Calculated properties

compound & symmetry & method & density of states at the Fermi level [per eV per atom] \\
\hline
Sc6SbAs2S3 & C2/m, no. 12 & r²SCAN & 0.38 \\
Mg3Ba4 & I4/mmm, no. 139 & r²SCAN & 0.84 \\
Al2Ta3C & P4132, no. 213 & r²SCAN & 0.28 \\
AlRhCoMn & F-43m, no. 216 & r²SCAN & 0.32 \\